First-principles data

Q: What does r2SCAN give for Au$_8$Ag$_3$In$_2$ (Cmmm)?
A: The density of states within about 0.4 eV of the Fermi energy is 0.302 states/eV per atom.

Q: What does PBEsol give for a (11$\bar{2}$0)-oriented surface of Cd$_2$ZnS$_2$Te (P3m1) (6.2 Å thick layer)?
A: The conduction band minimum below the vacuum level is 3.96 eV.

Task: estimate the BEEF-vdW result for FeCo$_4$Ni$_2$Pd (Pm).
Answer: net magnetic moment μ 1.39 μ_B/atom

Task: estimate the HSE06 result for a (010)-oriented surface of barium azide (P2$_1$/m) (10.8 Å thick layer).
Answer: conduction band minimum below the vacuum level 1.01 eV

Task: estimate the PET-MAD-S 1.6 (machine-learned potential) result for a gold atom occupying a silver lattice site (7-fold site) in LaAg$_8$Te$_6$ (R$\bar{3}$) (on 1 of 16 sublattice sites).
Answer: substitution energy 0.17 eV

Task: estimate the LDA result for a (11$\bar{2}$0)-oriented surface of TaMoN$_2$ (P$\bar{3}$m1) (8.6 Å thick layer).
Answer: vacuum work function 4.04 eV

Q: What does mBEEF give for a (100)-oriented surface of SrMgPdSi$_2$ (I$\bar{4}$m2) (4.2 Å thick layer)?
A: The vacuum work function is 2.83 eV.

Task: estimate the r2SCAN result for a (010)-oriented surface of MgHgSe$_2$ (Cm) (4.3 Å thick layer).
Answer: conduction band minimum below the vacuum level 3.84 eV

Q: What does r²SCANh give for HgZn$_2$Cd$_2$STe$_4$ (C2) (remark: doubtful: it includes the strain energy of another functional's geometry)?
A: The ΔH$_{mix}$ relative to HgZn$_4$STe$_4$ (I$\bar{4}$) and HgCd$_4$STe$_4$ (I$\bar{4}$) is 3.245 meV atom⁻¹.

Task: estimate the SevenNet-l3i5 (machine-learned potential) result for Zr$_4$Zn$_6$Al$_3$Sn$_3$ (Fmmm).
Answer: G$_H$ 29.01 GPa, E$_{Hill}$ 78.10 GPa, max. Γ phonon freq. (computed cell) 276.8 cm^-1, ΔH$_{mix}$ relative to Zr$_2$Zn$_3$Al$_3$ (Pmmm) and Zr$_2$Zn$_3$Sn$_3$ (Pmmm) -21.68 meV atom⁻¹, Poisson's ratio (Voigt–Reuss–Hill average) 0.346 and speed of sound (longitudinal, polycrystalline) 4.254 km s⁻¹

Q: What does PBEsol give for a (100)-oriented surface of Li$_2$TlAsS$_4$ (I$\bar{4}$2m) (16.5 Å thick layer)?
A: The ionization energy is 5.88 eV.

Q: What does r2SCAN give for a (11$\bar{2}$0)-oriented surface of Al$_5$P$_3$AsSb (R3m) (4.0 Å thick layer)?
A: The specific surface energy is 0.65 J/m2.

Q: What does GAM give for a beryllium atom occupying a lithium lattice site (site 2 of 2) in hexagonal lithium peroxide (on 1 of 16 sublattice sites)?
A: The cell spin magnetic moment is 1 μ_B and the max. atomic spin moment m$_s$ is 0.394 μ_B.

Q: What does WC give for Ba$_4$SnPbBi$_5$ (Pm) (remark: doubtful: it includes the strain energy of another functional's geometry)?
A: The ΔH$_{mix}$ relative to Ba$_4$Sn$_2$Bi$_5$ (P2/m) and Ba$_4$Pb$_2$Bi$_5$ (P2/m) is 1.009 meV atom⁻¹.

Q: What does PBEsol give for a neutral oxygen monovacancy (site 7 of 8) in silica (P1) (supercell size: 24 atoms)?
A: The mean outward relaxation of the nearest neighbours around the defect is -0.278 Å and the largest displacement magnitude among host-lattice atoms is 0.311 Å.

Task: estimate the SCAN+rVV10 result for a ruthenium atom occupying a tantalum lattice site in tantalum disilicide (P3$_1$12) (on 1 of 9 sublattice sites).
Answer: density of states within about 0.4 eV of the Fermi energy 0.262 states/eV per atom